According to PET-MAD-S 1.6 (machine-learned potential), Ag₃Sn₅ (Pmmm) has a shear modulus (Hill average) of 9.23 GPa, a Young's modulus (Hill average) of 26.24 GPa, a Poisson's ratio (Hill average) of 0.421, a longitudinal speed of sound in a polycrystal of 2.865 km/s, a transverse speed of sound in a polycrystal of 1.057 km/s and an elastic Debye temperature of 125.5 K.
At the CHGNet 0.3.0+D3(BJ) (machine-learned potential) level, GePBr (P63mc) (at 1 GPa) (remark: without LO-TO splitting) shows a top optical phonon of 268 cm⁻¹.